Simulation summary

Task: estimate the DFT (PBEsol) result for Tm₂Pd₂In in P4/mbm, tetragonal.
Answer: volume per atom 21.2 Å³ per atom